According to GGA-PBEsol, a thin film exposing the (001) face of HfSi2 (approx. thickness 9 Å, Ti instead of the outermost Hf) has a workfunction of 4.62 eV.
According to GGA-PBEsol, the (010) surface of PdSeS in P212121 (11.5 Å film) has a workfunction of 4.64 eV.
According to LDA, a 2D form of NbSTe3W (remark: doubtful) has a workfunction of 4.92 eV.
At the r2SCAN+rVV10 level, the (111) surface of L12 Fe3Pd in Pm-3m (4.2 Å film) shows a workfunction of 4.65 eV.
At the GGA-PBE level, the C11b Si2W (001) surface (film 15.6 angstroms in thickness) shows a workfunction of 4.49 eV. As measured, Si2W (I4/mmm) has a work function of 4.62 eV.
According to GGA-PBEsol, the O4TiV (010) surface in Cmmm (film 6.6 angstroms in thickness) has a workfunction of 5.23 eV.
At the GGA-PBEsol level, the Ge2MgSc (010) surface in Amm2 (film 8.1 angstroms in thickness) shows a workfunction of 4.06 eV.
At the GGA-PBE level, the InMg (110) surface in P4/mmm (film 14.0 angstroms in thickness) shows a workfunction of 3.91 eV.
According to GGA-PBEsol, the MoSi2Ti (100) surface in Pmn2_1 (film 7.9 angstroms in thickness) has a workfunction of 4.37 eV.
At the PW91 level, a thin film exposing the (0001) face of Fe3Sn (slab thickness of about 8 Å) shows a workfunction of 4.57 eV.
At the r²SCAN level, the (110) surface of Zr2CO in P4/mmm (9.2 Å film) shows a workfunction of 2.59 eV.
According to GGA-PBE, the zeta′-Ag2Ga (10-10) surface (film 6.8 angstroms in thickness) has a workfunction of 4.47 eV.
At the GGA-PBEsol level, the AgLi2Sn2 (001) surface in I4_1/amd (film 9.9 angstroms in thickness) shows a workfunction of 3.97 eV.
At the GGA-PBEsol level, a sheet of IrRh3As4I4 shows a workfunction of 4.60 eV.
At the GGA-PBEsol level, the NbO (110) surface in Pm-3m (film 10.9 angstroms in thickness) shows a workfunction of 3.33 eV.
According to r²SCAN, the (010) surface of Ti3MoN2 in Imm2 (4.1 Å film) has a workfunction of 3.30 eV.
At the r²SCAN level, the Pd5Ti3 (110) surface in P4/mmm (film 9.3 angstroms in thickness) shows a workfunction of 4.38 eV.
According to GGA-PBE, the ordered MoAs0.5P0.5 (010) surface in Pmc2_1 (film 12.8 angstroms in thickness) has a workfunction of 3.50 eV.
According to LDA, the MoSn2 (0001) surface in P6_222 (film 7.4 angstroms in thickness) has a workfunction of 4.45 eV.
At the LDA level, a sheet of NbS2 in P63/mmc (2 layers) shows a workfunction of 6.35 eV.
At the GGA-PBEsol level, a thin film exposing the (100) face of CaSi (approx. thickness 11 Å, Sr instead of the outermost Ca) shows a workfunction of 3.23 eV.
At the revPBE level, a thin film exposing the (0001) face of Pb (slab thickness of about 12 Å) shows a workfunction of 3.39 eV.
According to GGA-PBE, the NbO4W (010) surface in Cmmm (film 3.6 angstroms in thickness) has a workfunction of 5.09 eV.
At the GGA-PBE level, the GeIrNiSi (100) surface in Pmn2_1 (film 5.3 angstroms in thickness) shows a workfunction of 4.71 eV.
At the GGA-PBE level, the (100) surface of TiCuAl2 in Imm2 (5.5 Å film) shows a workfunction of 3.62 eV.
According to GGA-PBEsol, a sheet of C has a workfunction of 4.41 eV.
At the LDA level, the (11-20) surface of Co2Pd in P-3m1 (5.1 Å film) shows a workfunction of 4.86 eV.
According to GGA-PBE, the NTa (10-10) surface in P-62m (film 12.0 angstroms in thickness) has a workfunction of 4.37 eV. When NTa (phase not stated) is measured, the work function is 4.3 eV (film, approximate, gate metal).
According to GGA-PBEsol, the C2NbZr (11-20) surface in R-3m (film 9.6 angstroms in thickness) has a workfunction of 3.56 eV.
According to GGA-PBE, the ordered NiGe0.5Si0.5 (010) surface in Pmc2_1 (film 17.2 angstroms in thickness) has a workfunction of 4.36 eV.
At the WC level, the Ag3Au (0001) surface in P6_3/mmc (film 7.2 angstroms in thickness) shows a workfunction of 4.74 eV.
At the PW91 level, a 2D form of C3PbSi3Sn in P3m1 (1-layer) (remark: doubtful) shows a workfunction of 4.12 eV.